| crystal | space group | case | theory | remark | result |
|---|---|---|---|---|---|
| ErOBr | No. 129 | - | HSE06+D3 | 4f moments left out | magnetic moment 0.00 μB/atom |
| Ba2Mn2Bi2O | No. 194 | - | r2SCAN+rVV10 | - | magnetic moment 0.00 μB/atom |
| HgGeTeO6 | No. 149 | - | HSE06 | - | formation enthalpy -1.06 eV atom⁻¹ |
| Pd5Al3 | No. 55 | (031) face | r²SCAN | - | γ_surf 1.64 J/m² |
| ordered Hf0.25Ti0.75C | No. 65 | - | r²SCAN | - | second-highest principal plasma energy divided by the highest 0.98; solar absorption efficiency of a flat surface 50 %; daylight transmittance at a film thickness of 10 nm 27 %; plasmonic figure of merit −ε′/ε″ at 633 nm 0.00; R(633 nm) 47 %; variation of reflectance R with polarisation at 633 nm 0 points |
| LiSrIn4 | No. 63 | (100) face | r²SCAN | - | WF 3.62 eV |
| ScMgIn | P63/mmc | - | r2SCAN+rVV10 | - | formation enthalpy -0.39 eV atom⁻¹ |
| MgZn3Se4 | I-42m | - | r²SCAN | - | magnetic moment 0.00 μB/atom |